Calculated properties

Formula & Symmetry & Case & Functional & Energy of formation [eV] \\
\hline
NiN2O6 & Pa-3 & neutral Ni vacancy, 36-atom cell, from the pure elements & DFT-PBE & 2.79 \\